DFT results

crystal & system & functional & lowest Wiberg bond order from In to the ligand's amine N & highest Wiberg bond order from In to the ligand's amine N & smallest In–O(water) Wiberg bond index (WBI) & largest In–O(water) Wiberg bond index \\
\hline
[In(C₂H₈N₂)(H₂O)₄]3+ (solvent: water) & octahedral, singlet, ligand bound by 2 amine N; ligand, in any protonation state: ethylenediamine & ωB97M-V/SMD//B3LYP-D4 with no outer waters & 0.39 & 0.40 & 0.30 & 0.32 \\